| formula | space group | method | result |
|---|---|---|---|
| Pb2Ru(CN)6 | P-3 | r²SCAN+rVV10 | density 4.51 g/cm³; energy above competing phases 162 meV/atom; cohesive energy 5.72 eV/atom |
| Y3Rh2Si3 | Cmcm | r²SCAN+rVV10 | density 6.10 g/cm³; energy above competing phases 6 meV/atom; cohesive energy 5.96 eV/atom; states at Fermi level 0.47 per eV per atom |